Computed values

According to r2SCAN, Ti4Sb2N (Pbam) has an average Bader volume of Ti of 11.7 Å3, an average Bader volume of Sb of 29.3 Å3 and an average Bader volume of N of 12.9 Å3. At the r2SCAN level, Ca2CoRh4B4 (Fmmm) shows an average Bader volume of Ca of 12.3 Å3, an average Bader volume of Co of 13.0 Å3, an average Bader volume of Rh of 16.9 Å3 and an average Bader volume of B of 9.2 Å3. At the r2SCAN level, Sc2Mg7 (P-31m) shows an average Bader volume of Sc of 21.1 Å3 and an average Bader volume of Mg of 23.9 Å3. According to r2SCAN, HfTi2Se (Cmcm) has an average Bader volume of Hf of 19.0 Å3, an average Bader volume of Ti of 14.3 Å3 and an average Bader volume of Se of 21.9 Å3.